First-principles data

compound, symmetry, system, method, remark, result
rhombohedral Li₄BaBi₂, "R3̄m, no. 166", "(101̄0) surface, 5.6 Å film", PBEsol, "doubtful: the cells may differ in a second way, such as a distortion that only some of them made, so their differences needn't come from the stated change", electron affinity 2.61 eV
MgRh2Ni, I-4m2, -, PBEsol, -, energy of formation -0.13 eV per atom
rhombohedral LaTi₂Zn₉, "R3̄m, no. 166", -, PBEsol, -, bulk modulus 100 GPa
orthorhombic Pd₅In₂Ge, "Pbam, no. 55", "(100) surface, 11.2 Å film", HSE06, -, computed band gap 0.00 eV
orthorhombic K₂PdS₂, "Immm, no. 71", "Sb substitutional on Pd, 1 in 7", AM05, -, net spin moment of the cell 1 μB; largest spin moment on one atom 0.384 μB
hexagonal CaAu₃Zn₃, "P6₃/m, no. 176", -, PET-OMat-S (machine-learned potential), -, bulk modulus 65 GPa
tetragonal TaPtNiCu, "I4̄m2, no. 119", "(100) surface, 7.5 Å film", r2SCAN, -, density of states within about 0.2 eV of the Fermi level 0.685 states/eV per atom
trigonal ordered Cd₀.₂₅Zn₀.₇₅Se₀.₇₅Te₀.₂₅, "P3m1, no. 156", "(112̄0) surface, 10.3 Å film", r2SCAN, -, surface energy 0.19 J/m²
monoclinic ordered TiNiGe₀.₇₅Si₁.₂₅, "Pm, no. 6", "Pt substitutional on Ni (site 1 of 4), 1 in 8", MACE-MPA-0 (machine-learned potential), -, substitution energy -0.38 eV
orthorhombic HfTi₅Ga₆, "Immm, no. 71", "(001) surface, 6.0 Å film", r2SCAN, -, surface energy 1.67 J/m²
Zr4V2C3N3, P3m1, -, HSE06, -, largest spin moment on one atom 2.005 μB
orthorhombic SrAuZn₂Ge, "Fmm2, no. 42", -, r2SCAN, -, volume 20.5 Å³ per atom
orthorhombic ordered Ge₀.₂Si₀.₈O₂, "F222, no. 22", "neutral Si vacancy, 30-atom cell", GW (G0W0@r²SCAN), -, computed widest gap near the Fermi level 8.050 eV; computed gap between filled and empty levels 8.050 eV
hexagonal Ag₂V₃S₆Se, "P6̄2m, no. 189", "(101̄0) surface, 14.1 Å film", r²SCAN+rVV10, -, work function 4.85 eV
Hf4O, Pm-3m, -, r2SCAN, -, lattice constant a 4.494 Å
CdZn3S3Se, Pma2, "neutral Se vacancy, 32-atom cell", HSE12s, -, computed widest gap near the Fermi level 2.751 eV; computed gap between filled and empty levels 2.751 eV
tetragonal TiNb₃, "P4/mmm, no. 123", "Sc substitutional on Nb (next to 4 Nb and 4 Ti), 8.33% Sc", PBEsol, -, density of states within about 0.4 eV of the Fermi level 1.465 states/eV per atom
monoclinic SnSi₅Ge₆, "P2, no. 3", "As substitutional on Ge (next to 3 Si and 1 Sn), 1 in 12", r2SCAN, -, lattice constant a 5.677 Å; lattice constant b 5.632 Å; lattice constant c 8.872 Å; mean distance from the doped site to its 4 nearest neighbours 2.497 Å; change in volume per atom 0.097 %
CaYIr, -, "(110) film, about 7 Å thick, with Sr for the outermost Ca", N12-SX, -, computed band gap 0.00 eV
orthorhombic Y₆Bi₂SbO₆, "Fmmm, no. 69", -, r2SCAN, -, mean distance from Sb to its 20 nearest neighbours 3.739 Å
WRu3Al2, -, "(110) film, about 8 Å thick ({110} on the underlying cubic axes), with Ga for the outermost Al", HISS, -, computed band gap 0.00 eV
FeCoPt2, Cm, -, EAM (force field), -, bulk modulus 222 GPa
tetragonal Rb₂TeBr₄I₂, "I4/m, no. 87", "(101) surface, 6.4 Å film", r2SCAN, -, ionization potential 6.31 eV
cubic UPdCu₄, "F4̄3m, no. 216", "Ti substitutional on U, 25% Ti", HLE17, -, computed gap between filled and empty levels 0.000 eV